Calculated properties

Task: estimate the DFT (LDA) result for the (110) facet of Ag-Al compound Ag₄Al [I4/m] (slab thickness = 9.0 Å) (remark: doubtful: it includes the strain energy of another functional's geometry).
Answer: surface energy 1.43 J/m²

Task: estimate the r2SCAN+rVV10 result for the (110) surface of Fe2PtPdNi2 [P4/mmm] (3.7 Å film).
Answer: surface energy 2.37 J/m²

Q: What does LDA (VWN) give for the (001) surface of SrCa2Te3 [Immm] (20.4 Å film) (remark: doubtful: it includes the strain energy of another functional's geometry)?
A: The surface energy is 0.78 J/m².

Q: What does HISS give for the (100) facet of lanthanum gallium antimonide (La₄GaSb) [C2/c] (slab thickness = 4.1 Å) (remark: doubtful: it includes the strain energy of another functional's geometry)?
A: The surface energy is 1.03 J/m².

Q: What does DFT-HSE06 give for the (11-20) facet of La-Pt-Pd-In compound LaPtPdIn [P-6m2] (slab thickness = 11.5 Å) (remark: doubtful: it includes the strain energy of another functional's geometry)?
A: The surface energy is 1.10 J/m².

Q: What does DFT-PBEsol give for the (001) facet of magnesium ruthenium oxide (MgRuO₄) [P2/c] (slab thickness = 12.6 Å)?
A: The surface energy is 1.17 J/m².

Task: estimate the DFT-r2SCAN result for the (11-20) surface of Bi2SbTe [R-3m] (6.9 Å film) (remark: doubtful: it includes the strain energy of another functional's geometry).
Answer: surface energy 0.38 J/m²

Q: What does r2SCAN+SOC give for the (100) facet of CdC₄N₂H₄Cl₂ [C2/m] (slab thickness = 17.3 Å)?
A: The surface energy is 0.08 J/m².

Task: estimate the DFT-PBEsol result for the (11-20) facet of Sr-Cu-Bi compound SrCuBi [R3m] (slab thickness = 6.9 Å).
Answer: surface energy 0.75 J/m²

Q: What does r2SCAN+rVV10 give for the (110) facet of Mn-Al compound MnAl [Pm-3m] (slab thickness = 18.5 Å)?
A: The surface energy is 1.69 J/m².

Q: What does DFT-PBEsol give for the (100) surface of CdAs2 [P41212] (8.4 Å film)?
A: The surface energy is 0.62 J/m².

Task: estimate the mBEEF result for the (101) surface of Sc5Pt4Zn [P4/mmm] (13.0 Å film) (remark: doubtful: it includes the strain energy of another functional's geometry).
Answer: surface energy 1.87 J/m²

Task: estimate the GAM result for the (11-20) facet of KBiSeTe [R3m] (slab thickness = 10.9 Å).
Answer: surface energy 0.27 J/m²

Q: What does DFT-r2SCAN give for the (100) facet of CaHOF [Pmn2₁] (slab thickness = 7.0 Å)?
A: The surface energy is 0.82 J/m².

Q: What does DFT-HSE06 give for the (100) facet of Ta-Mo compound Ta₇Mo [I4/mmm] (slab thickness = 4.6 Å) (remark: doubtful: it includes the strain energy of another functional's geometry)?
A: The surface energy is 2.71 J/m².

Q: What does DFT-r2SCAN give for the (11-20) facet of lead cadmium telluride (Pb₃CdTe₄) [R-3m] (slab thickness = 11.2 Å)?
A: The surface energy is 0.32 J/m².

Q: What does BEEF-vdW give for the (11-20) surface of Ti2CoNi2Si4 [P3m1] (3.8 Å film) (remark: doubtful: it includes the strain energy of another functional's geometry)?
A: The surface energy is 1.94 J/m².

Q: What does DFT-HSE06 give for the (110) facet of Cr-Pt compound CrPt₅ [P4/mmm] (slab thickness = 7.7 Å) (remark: doubtful: it includes the strain energy of another functional's geometry)?
A: The surface energy is 2.11 J/m².

Q: What does DFT-HSE06 give for the (10-10) surface of Au3Bi5Sb [P31m] (17.6 Å film) (remark: doubtful: it includes the strain energy of another functional's geometry)?
A: The surface energy is 0.41 J/m².

Task: estimate the DFT-HSE06 result for the (110) facet of indium aluminum phosphide (In₂AlP₃) [Cmc2₁] (slab thickness = 8.0 Å).
Answer: surface energy 0.66 J/m²

Task: estimate the DFT-PBEsol result for the (010) facet of niobium telluride (Nb₂Te₃) [C2/m] (slab thickness = 3.6 Å).
Answer: surface energy 0.83 J/m²

Q: What does DFT (LDA) give for the (100) surface of Sc5Co2In4 [Pbam] (7.5 Å film) (remark: doubtful: it includes the strain energy of another functional's geometry)?
A: The surface energy is 1.42 J/m².

Q: What does DFT-PBEsol give for the (11-20) surface of Zr4AsN2S [P-6m2] (5.1 Å film)?
A: The surface energy is 1.81 J/m².

Task: estimate the EAM (force field) result for the (010) surface of Ag7Cu3 [Amm2] (6.0 Å film).
Answer: surface energy 0.99 J/m²